Formula  Space group  Functional  net magnetization [Bohr magnetons per atom]
WFeCl₆  P1  r2SCAN+U+rVV10  0.00
orthorhombic antiperovskite Ca₃PN  -  r2SCAN+rVV10  0.00